non-crystalline SiO$_2$ with 4.1 surface OH groups per square nanometer, reaction O-H* + HfI4 → O-HfI3* + HI at a full inhibitor layer of butylphosphonic acid (bound by BuPO3H2 + OH* → PC4H10O3* + H2O; 3.4 per nm²), less one molecule per cell,, in-plane cell area 1.45 nm² / r²SCAN+rVV10 (remark: an unconfirmed saddle; one patch of a glass that a learned potential made; the slab has a lower form) / reacting H-I distance at the transition state 1.68 Å / reacting Hf-O distance at the transition state 2.12 Å / reacting O-H distance at the transition state 1.67 Å / reacting Hf-I distance at the transition state 3.09 Å